an Al vacancy near the interface of SiO2 on the polar faces of Al0.25Ga0.75N, 3.1 Å into the Al0.25Ga0.75N from interface 1, the metal face, (0001), of Al0.25Ga0.75N against SiO2, at a site bonded to 4 N
functional: TASK
remark: one site in one model; a metastable level in HSE06; a broken-symmetry spin state; the same calculation in HSE06 missed its lab check
ε(+1/0) − E_VBM, Al0.25Ga0.75N: 0.19 eV

O vacancy with 2 N in place of 2 O beside it near the interface of Al2O3 on Al0.25Ga0.75N(0001), 0.8 Å into the amorphous Al2O3 from interface 1, the Ga face, (0001), of Al0.25Ga0.75N against Al2O3
functional: DFT-r2SCAN
remark: one site in one model; the glass itself may hold the carrier; the same calculation in HSE06 missed its lab check
ε(+1/0) − E_VBM, Al0.25Ga0.75N: 0.87 eV

a Si dangling bond (backed by three N) with added O near the interface of Si3N4 on the polar faces of Al0.25Ga0.75N, 1.0 Å into the amorphous Si3N4 from interface 2, the N face, (000-1), of Al0.25Ga0.75N against Si3N4
functional: DFT-r2SCAN
remark: one site in one model; a lower structure may be missing; the passivant also bonds to other atoms; its rebonding leaves an atom further out short of a bond; the same calculation in HSE06 missed its lab check
ε(+1/-1) − E_VBM, Al0.25Ga0.75N: 1.41 eV